Calculated properties

formula & space group & method & result \\
\hline
Cd$_{3}$O$_{10}$Se$_{3}$ & P2$_{1}$, #4 & r2SCAN with independent particles and HSE06's gap & electronic contribution to the relative permittivity at the independent-particle level 3.48; reciprocal dispersive power 36.5; polarization-dependent absorption edge shift 0.18 eV; linear absorption coefficient at a wavelength of 589 nm 0.00 per μm \\
cubic rubidium magnesium trifluoride & - & r²SCAN & ε$_{s}$ 5.8 \\
radium silicide (RaSi) & Cmcm, #63 & PBEsol & electrical resistivity at 300 K 48.7 μΩ cm \\
CaCu2Ga2 & I4/mmm & r²SCAN & cell volume per atom 17.6 A^3/atom \\